We ran r2SCAN+rVV10 on a surface N atom (bonded to 2 Si, and to Si of the adsorbate; 0.3 Å below the adsorbate-free surface's top heavy atom) beside reacted trisilylamine (split into H6NSi3 (on N and Si) and 3 × H (on Si)) on bare β-Si3N4 (0001) surface (θ = 0.67 nm⁻²) (remark: the surface is metastable, as it has a lower form; other products may be lower) and found that its shortest bond length N-Si is 1.75 Å, its longest bond length N-Si is 1.77 Å and its bond length N-Si (to the adsorbate) is 1.69 Å.